Calculated properties

m-zirconia, defect pair of Mg substituting for Zr and N substituting for O, charge +2, spin 1/2, on the O site with 3 Zr at a mean 2.09 Å, about C1 symmetry, nucleus: O with 1 N at 1.31 Å and 2 Zr at 2.17 to 2.47 Å, 1.31 Å from the atom with the most spin; HSE06; N_p↑ − N_p↓ in the atom's PAW sphere 0.164 electrons
alpha-alumina [R3̄c], defect pair of C substituting for O and Y substituting for Al, charge 0, spin 1, about C1 symmetry, nucleus: O with 3 Al at 1.83 to 2.02 Å and 1 Y at 2.26 Å, 2.69 Å from the atom with the most spin; HSE06; N_p↑ − N_p↓ in the atom's PAW sphere 0.040 electrons
wurtzite AlN [P63mc], Ge on Al's site next to interstitial N, charge -1, spin 1/2, about Cs symmetry, nucleus: N with 3 Al at 1.83 to 1.91 Å and 1 Ge at 2.03 Å, 2.03 Å from the atom with the most spin; HSE06 (remark: this charge is never the stable one); N_p↑ − N_p↓ in the atom's PAW sphere 0.094 electrons
monoclinic hafnium oxide [P2₁/c], defect pair of F substituting for O and Si substituting for Hf, charge 0, spin 1/2, on the O site with 3 Hf at a mean 2.08 Å, about C1 symmetry, nucleus: O with 1 Si at 1.72 Å and 3 Hf at 2.19 to 2.37 Å, 1.72 Å from the atom with the most spin; HSE06; N_p↑ − N_p↓ in the atom's PAW sphere 0.027 electrons